Calculations on CHN (I4mm) with optB88-vdW yield a formation enthalpy of 0.24 eV atom⁻¹.
With AK13, we obtain for O11Sb4Ta2 (P-1) (under biaxial strain of +1.5% in the (001) plane) a mh* (harmonic average over directions) of 2.545 m0.